DFT results

ε-TiO
functional: DFT-r2SCAN
d_NN(Ti–O): 1.96 Å

molybdenum selenide (Mo9Se11) [P6_3/m], silicon dissolved at low concentration
functional: DFT-r2SCAN
remark: it replaces Se
ΔH_sol at saturation: 2.23 eV
solute misfit volume: -1.6 Å³ per solute atom